DFT results

Crystal & System & Theory & Remark & Result \\
\hline
a free-standing (112) film of 8 cation layers cut from tetragonal (P42/nmc) ZrO2 & indexed on a 3.6 × 3.6 × 5.2 Å cell, at +3% biaxial strain, bare & one-shot HSE06 on r²SCAN+rVV10 orbitals and geometries & not checked against measurements; it may have no barrier to the lower form; only metastable; the k-mesh can miss a band edge & electron affinity from the bulk CBM, averaged over both surfaces 1.23 eV \\
free-standing rutile (P42/mnm) TiO$_{2}$(101) slab with 3 cation layers & adsorbate-free & r²SCAN+rVV10 & not checked against measurements; the k-mesh can miss a band edge & electron affinity from the bulk CBM, averaged over both surfaces 4.67 eV \\
a free-standing (-111) film of 5 cation layers cut from monoclinic (P21/c) Hf0.5Zr0.5O2 & Hf and Zr in alternate planes, with 1 NH3 taken up on each face per 44 Å² cell & one-shot HSE06 on r²SCAN+rVV10 orbitals and geometries & not checked against measurements; sensitive to the arrangement of H; the k-mesh can miss a band edge & electron affinity from the bulk CBM, averaged over both surfaces 0.96 eV \\
3-cation-layer α-Ga$_{2}$O$_{3}$(11$\bar{2}$0) slab (corundum, R$\bar{3}$c) in vacuum & pristine surface, indexed using lattice parameters 5.0, 5.0 and 13.4 Å & one-shot HSE06 on r²SCAN+rVV10 orbitals and geometries & not checked against measurements; it may have no barrier to the lower form; only metastable; the k-mesh can miss a band edge & electron affinity from the bulk CBM, averaged over both surfaces 4.88 eV \\
free-standing HfO$_{2}$ slab (parent phase: polar orthorhombic Pca21, orientation: (111), cation layers: 4) & polar axis: c, adsorbates: none & HSE06 on r²SCAN+rVV10 geometries & not checked against measurements; the k-mesh can miss a band edge & bulk-based EA of the positively polarized surface 1.04 eV; electron affinity from the bulk CBM at the negative polar surface 2.91 eV \\